First-principles data

At the AM05 level, Ta3Mn3Co3AlGa2 (Imm2) (remark: doubtful: it includes the strain energy of another functional's geometry) shows an energy of mixing from TaMnCoGa and TaMnCoAl in the F-43m structure of -0.733 meV/atom.